CaAuAs in #187, (11-20) slab, film thickness 19.5 Å | hybrid DFT (HSE06) | theoretical band gap: 0.00 eV